Simulation summary

## RuSi (Pm-3m), Li migration by the vacancy mechanism, on Ru's site, paired with a vacancy of Ru
RPBE on r²SCAN geometries results
remark: not checked against measurements; an upper bound; sensitive to the numerical settings; activation energies built on it missed their lab check
Em (3D): 3.43 eV
maximum saddle-point energy of the dopant-moving jumps, with the lowest dopant–vacancy pair as zero: 1.63 eV